First-principles data

RPBE//rev-vdW-DF2 gives SiCl2* dissociation to SiCl* + Cl* over the hexagonal MoSi2(10-11) surface with Si termination (remark: the saddle has no imaginary mode on a rigid slab; the surface itself rearranges) an activation energy from the adsorbed reactant of 0.51 eV and an ETS − E(gas-phase reactant) of -1.11 eV.
transition-state theory on rev-vdW-DF2//r2SCAN+rVV10 predicts that the reaction OctSH → C8H17S* + H* (OctSH = 1-octanethiol) on bare W(110) (1.48 nm² cell, gas at 10 Pa) (remark: this method missed its lab check on sticking probabilities; crowded by its periodic images; with estimated vibrations) has a log10 of the net rate per site in s⁻¹ at 150 °C, for this reaction in the absence of competing ones of 4.3, a log10 of the net rate per site in s⁻¹ at 250 °C, for this reaction in the absence of competing ones of 4.3, a log10 of the net rate per site in s⁻¹ at 350 °C, for this reaction in the absence of competing ones of 4.2 and a log10 of the net rate per site in s⁻¹ at 450 °C, for this reaction in the absence of competing ones of 4.2.
HSE06 (relaxed in HSE06) predicts that one F atom replacing one O atom in amorphous In-Ga-Zn oxide (In:Ga:Zn atomic ratio 3:1:1) (O site originally coordinated by two Ga at 1.85 and 1.95 Å and one In at 2.16 Å) (remark: a learned potential made the glass; not checked against measurements; one site in one model) has an Ec − ε(+/−) of -1.52 eV.
LAK on r2SCAN geometries predicts that an In atom (with a share of the trapped electrons; neighbours O at 2.08, 2.19 and 2.37 Å; nearest metal Ga at 2.71 Å; 2.96 Å from the defect) at an O vacancy holding one H (charge -1; as H on metal; the missing O was bonded to 1 In and 2 Ga; nearest metals Ga at 1.8 Å, Ga at 2.0 Å, Ga at 2.8 Å, In at 3.0 Å and Zn at 3.3 Å) in a-InGaZnO (In:Ga:Zn = 1:3:2) (remark: such values missed their lab check, which had only other elements; a learned potential made the glass; metals trap two of the electrons, and in HSE06 such forms are almost never as stable as charge +1; includes a lasting rearrangement of the glass; the sign means little, as η is near 1) has a ¹¹⁵In nuclear quadrupole coupling constant (C_Q) of 412 MHz and an asymmetry parameter of the nuclear quadrupole interaction of 0.95.
DFT-PBEsol gives Au_6 supported on bare W2N(001) with the tetragonal β-Mo2N structure (lowest-energy flat-lying configuration) (remark: the surface is metastable, as it has a lower form; the flat form isn't level) a smallest Au-Au separation within the cluster of 2.62 angstrom, a shortest adsorbate–W(surface) distance of 2.68 angstrom, a net atomic charge summed over the cluster, Bader method of -2.61 e, a net spin magnetisation of the cluster by Hirshfeld partitioning of 0.0 Bohr magnetons and an E_adh, frozen free-cluster reference (positive = bound) of 15.30 eV.
r2SCAN+rVV10 predicts that the etch step (*Si)(*SiH)2SiF + H2O(g) → (*Si)(*SiH)SiF(OH) + *SiH2 (H2O breaking the Si-Si chain bond) on H/Si(110) at a coverage of one H on every top-layer Si atom (supercell cross-section 1.25 nm²) has a ΔE_ZPE, adsorbed reactant to TS of -0.12 eV, a ΔZPE (separated reactants → TS) of -0.07 eV, a zero-point vibrational energy (ZPVE) correction to the pre-reaction adsorption energy of 0.05 eV and a zero-point energy correction to the reaction energy relative to the separated reactants of 0.03 eV.
r2SCAN+rVV10 predicts that atomic H adsorbed on bare tetragonal SrTiO3(001), SrO-ended (coverage of 0.83 nm⁻²) (remark: a self-trapped state could be lower; the gap nearly closes, so it's sensitive to the cell and method; the real surface's reconstruction is left out; a bond of the surface opens) has a shortest bond from adsorbate H to surface O of 0.96 angstrom.
scalar-relativistic r2SCAN predicts that a two-atom system of uncharged O and Ne in free space (pair potential normalized to the Coulomb repulsion of the bare nuclei, lowest electronic state obtained) (remark: not checked against measurements) has a screening function at an interatomic distance of 0.07 Å of 0.632, a screening function at an interatomic distance of 0.1 Å of 0.537, a screening function at an interatomic distance of 0.125 Å of 0.470, a screening function at an interatomic distance of 0.15 Å of 0.415, a screening function at an interatomic distance of 0.2 Å of 0.333 and a screening function at an interatomic distance of 0.25 Å of 0.274.
DFT-r2SCAN gives N at a substitutional site complexed with Si at a substitutional site in diamond-cubic Ge (at the measured lattice, charge 0, Cs symmetry, local vibrational mode: the 4th highest of 5) a vibrational frequency in the harmonic approximation of 336 cm-1, a harmonic wavenumber after ¹⁴N → ¹⁵N isotopic substitution at the defect N atom of 336 cm-1 and a harmonic wavenumber for ²⁸Si → ³⁰Si isotopic substitution at the Si atom of the defect of 328 cm-1.
DFT-r2SCAN predicts that the Σ89 (850)[001] symmetric tilt grain boundary in fcc Cu (remark: this method missed its lab check) has a GB energy of 0.908 J/m^2 and an area-normalized excess volume of 0.27 angstrom.
HSE06 band edges on the r2SCAN+rVV10 line-up predicts that the Ru/o-Hf0.5Zr0.5O2/Ru stack in short circuit ((111)-oriented Pca2_1 film, (0001)-oriented metal) (6 cation planes thick, ordered alloy, hcp Ru strained to fit the film, abrupt single-domain model, polarization counted from cubic fluorite, with 1/2 O removed and 1/2 F added for each outermost cation at its top interface, polarized away from the top interface) (remark: this method missed its lab check) has a Schottky barrier for electrons ΦBn (P away from the contact) of 2.02 eV, an electron SBH at the interface on the head side of the polarization vector of 2.47 eV, a hole barrier Φh at the interface with negative bound polarization charge of 3.71 eV and a hole injection barrier at the electrode to which the polarization points of 3.26 eV.
rev-vdW-DF2//r2SCAN+rVV10 predicts that the reaction Mo(cht)(CO)3 → Mo(cht)(CO)2* + CO (Mo(cht)(CO)3 = tricarbonyl(cycloheptatriene)molybdenum) at a full inhibitor layer of butylphosphonic acid (bound by BuPO3H2 + OH* → PC4H10O3* + H2O; 5.4 per nm²) on amorphous Al2O3 surface with an OH density of 7.2 nm⁻² (simulation cell cross-section 1.11 nm²) (remark: not checked against measurements; from a constrained structure, not a true saddle; one patch of a glass that a learned potential made; the reference layer relaxed to a lower form; the slab has a lower form) has an apparent barrier (transition state vs. separated reactants) of 13.35 eV, an Ea from the adsorbed state of 14.00 eV and a shift of the transition-state energy by the inhibitor, inhibited less uninhibited surface, each at its best site of 12.92 eV.
r2SCAN with HSE06 band edges gives Au replacing Si in zinc-blende Ge0.5Si0.5 a zero-phonon line for hole capture in charge state -1 of 0.67 eV.
ωB97M-V/C-PCM//B3LYP-D4 with no outer waters gives the reaction [Ru(NH2OH)(H2O)5]³⁺ + NH2OH ⇌ [Ru(NH2OH)2(H2O)4]³⁺ + H2O in aqueous solution (ligand, in any protonation state: hydroxylamine) (remark: the same calculation in ωB97M-V/SMD missed its lab check) a log K for binding at 25 °C of 11.8.
DFT-r2SCAN gives an O atom (bonded to 1 Ga and 2 Zn; 3.19 Å from the defect) at interstitial H (charge +1; as a hydroxyl; nearest metals In at 2.6 Å, Ga at 2.7 Å, Zn at 2.7 Å, Zn at 2.8 Å and Ga at 3.0 Å) in amorphous InGaZnO4 (remark: not checked against measurements; a learned potential made the glass; without the cell's charged background, about 0.2 eV higher per unit of positive charge; with the core hole its sign may differ) an initial-state ΔBE(O 1s) vs. the O mean in the defect-free film of -0.05 eV and an initial-state chemical shift of the O 1s XPS binding energy from the same atom's defect-free value of -0.02 eV.
DFT-r2SCAN gives an O atom (bonded to 2 In and 2 Zn; 3.73 Å from the defect) at interstitial H (charge +1; as a hydroxyl; nearest metals Zn at 2.3 Å, In at 2.6 Å, In at 2.6 Å, Zn at 2.6 Å and In at 3.0 Å) in amorphous In-Ga-Zn oxide (In:Ga:Zn = 4:2:3) (remark: not checked against measurements; a learned potential made the glass; the structure isn't a minimum in HSE06; includes a lasting rearrangement of the glass; without the cell's charged background, about 0.2 eV higher per unit of positive charge; with the core hole its sign may differ) an initial-state ΔBE(O 1s) vs. the O mean in the defect-free film of 0.40 eV and an initial-state chemical shift of the O 1s XPS binding energy from the same atom's defect-free value of -0.18 eV.
r2SCAN ΔSCF on r2SCAN+rVV10 geometries gives a Mo atom (bonded to 4 N) of gaseous bis(tert-butylimido)bis(dimethylamido)molybdenum (Mo(NtBu)2(NMe2)2) (isolated-molecule calculation) (remark: its lab check passed, but lacked some of these elements; its calibration, in a metal, may not carry over; less sure for a transition metal in a compound) an EB(Mo 3d5/2) (E_vac = 0, calibrated to one experimental line) of 235.18 eV.
a collision-limit estimate on CCSD(T)//PBE0-D3(BJ) predicts that the gas-phase reaction SiF3(OPh) → SiF3 + OPh (remark: not checked against measurements) has a log10 of an upper bound on the high-pressure rate constant in s⁻¹ at 200 °C of -30.4, a log10 of an upper bound on the high-pressure rate constant in s⁻¹ at 300 °C of -21.7 and a log10 of an upper bound on the high-pressure rate constant in s⁻¹ at 400 °C of -15.6.
optB88-vdW//rev-vdW-DF2 predicts that bond cleavage in Ta(NH)Br* yielding Ta(NH)* + Br* on ε-TaN(10-11) terminated by N atoms (remark: the same calculation in rev-vdW-DF2 missed its lab check) has an activation energy from the adsorbed reactant of 0.45 eV.
DD-PBE0 on HSE06 geometries gives a Mo interstitial in monoclinic HfO2 (No. 14) (charge +1, spin 1/2, about C1 symmetry, nucleus: Hf with 7 O at 2.04 to 2.26 Å, 4.93 Å from the atom with the most spin) a local spin population from Voronoi analysis of 0.005 electrons.
DFT-r2SCAN gives Al_i in a-SiOCN:H (11% H) (for q = +2, averaged over cells with only the lowest-energy site of each counted) (remark: this method missed its lab check; the glass is a bond-switching model; charge or spin leaves the guest in some cells) a nearest-neighbor distance of Al of 1.80 angstrom.
RPBE gives a near-interface N dangling bond with three Ga back bonds for SiO2 on polar-oriented GaN (0.8 Å into the GaN from interface 2, the N face, (000-1), of GaN against SiO2, total charge 0, reaction: N• + H2 → N-H + H) (remark: one path at one site in one model; not checked against measurements) an energy of reaction (final minus initial state) of -0.18 eV.
r2SCAN+rVV10//rev-vdW-DF2 gives an adlayer of dmap on Ni-terminated δ-Ni2Si(100) (axes b < a < c) (1.57 nm² cell, dmap: 1-dimethylamino-2-propoxide) (remark: not checked against measurements) an average formation energy ΔE_form per adsorbed species at 0.6 adsorbates/nm², with gaseous CH4, H2O, NH3 and H2 as references of 2.77 eV, an average formation energy ΔE_form per adsorbed species at 1.3 adsorbates/nm², with gaseous CH4, H2O, NH3 and H2 as references of 2.83 eV, an average formation energy ΔE_form per adsorbed species at 1.9 adsorbates/nm², with gaseous CH4, H2O, NH3 and H2 as references of 2.95 eV, an average formation energy ΔE_form per adsorbed species at 2.5 adsorbates/nm², with gaseous CH4, H2O, NH3 and H2 as references of 3.35 eV and an average formation energy ΔE_form per adsorbed species at 3.2 adsorbates/nm², with gaseous CH4, H2O, NH3 and H2 as references of 3.64 eV.
r2SCAN-D4/SMD//B3LYP-D4 gives Si(SiH3)2(OH)-SiH3 + 2 HF (aqueous Si–Si cleavage, Si cluster model) (3 additional explicit water molecules, 1 M preassociated etchant, associative pathway) (remark: this method missed its lab check; the change with temperature is unreliable) a log10 of the reaction rate per bond in 1/s from the Eyring equation at 80 °C with the preassociated etchant complex at 1 M of -4.2.
PBEsol on r2SCAN+rVV10 geometries gives perovskite-structured NaTaO3 ((001) epilayer, -2% equibiaxial strain, Pnma, pseudocubic axes chosen so that a ≤ b) (remark: this method missed its lab check) a high-frequency dielectric constant along a of 5.28, an ε^∞_bb of 5.28 and an ε^∞_cc of 5.31.
LAK on r2SCAN geometries gives an O atom (bonded to 2 In and 2 Zn; 3.98 Å from the defect) at an O vacancy holding one H (charge +1; as H on metal; the missing O was bonded to 3 In and 1 Zn; nearest metals Zn at 1.9 Å, In at 2.2 Å, In at 2.6 Å, In at 2.7 Å and Zn at 2.7 Å) in In-Zn-O in the amorphous phase (In:Zn at. ratio 1:1) (remark: such values missed their lab check; a learned potential made the glass) a ¹⁷O NMR quadrupolar coupling parameter C_Q of 2.72 MHz.
rev-vdW-DF2 gives HCN(a) → CN(a) + H(a) on the Ir(211) facet (remark: this method missed its lab check) an activation energy from the adsorbed reactant of 0.52 eV and an ETS − E(gas-phase reactant) of -1.49 eV.
LAK on r2SCAN geometries predicts that an O atom (bonded to 2 In and 2 Zn; 2.96 Å from the defect) at an O vacancy holding one H (charge +1; as H on metal; the missing O was bonded to 2 In and 2 Zn; nearest metals Zn at 1.8 Å, In at 2.1 Å, In at 2.3 Å, Zn at 2.5 Å and In at 3.1 Å) in amorphous In-Ga-Zn oxide (In:Ga:Zn = 1:1:2) (remark: such values missed their lab check; a learned potential made the glass) has a ¹⁷O NMR quadrupolar coupling parameter C_Q of -3.78 MHz.
DFT-HSE06 predicts that polar orthorhombic (Pca21) ZrO2 with Se on 6.25% of the anion sites (σ = 0, Zr32O60Se4 simulation cell, monodomain, direction 1 = longest axis, direction 3 = +P defined from the fluorite structure) (remark: not checked against measurements) has a piezoelectric charge coefficient (d33) of -6.1 pm/V, a piezoelectric charge coefficient (d31) of -4.8 pm/V, a piezoelectric charge coefficient (d32) of -1.2 pm/V, a piezoelectric charge coefficient (d15) of -3.7 pm/V, a piezoelectric charge coefficient (d24) of 5.1 pm/V and a thin-film piezoelectric coefficient d33,f along c, substrate-clamped of -7.93 pm/V.
RPBE//r2SCAN+rVV10 gives the reaction Cl(g) → Cl(surface) on TiN(111), with a full layer of O in the places of the next N, after adsorbing 9.7 Cl per nm² (0.93 nm² cell) (remark: not checked against measurements; a rebuilt layer, which a real surface needn't reach) a mean energy of reaction for building up this coverage from zero of -2.42 eV.
r2SCAN-D4//ωB97X-D3(BJ) gives gaseous OsBr3⁺ (triplet, cation of: osmium tribromide) an E_elec(S = 2) − E_elec(S = 1) of 0.41 eV.
r2SCAN (VASP) predicts that one N atom in place of C at a (4,4) stacking fault (quadruple Shockley type) on the (0001) plane of SiC (No. 186) (4H, Zhdanov symbol read toward the Si-face, q = +1, referenced to its hexagonal site in bulk on the low-energy side of the polar stacking fault) (remark: not checked against measurements; uncertain by about 0.01 eV from the potential step across the fault) has an E_seg (hexagonal stacking, 0.9 Å from the fault midplane toward the cation face) of 0.125 eV, a relative defect energy ΔE at a cubic (k) site 1.6 Å from the fault mid-plane towards the anion-polar face of 0.174 eV, a segregation energy in a cubic-stacked layer 3.5 Å from the fault centre towards the cation face of 0.162 eV, a relative defect energy ΔE at a cubic (k) site 4.1 Å from the fault mid-plane towards the anion-polar face of 0.091 eV and a segregation energy in a cubic-stacked layer 13.5 Å from the fault centre towards the cation face of 0.308 eV.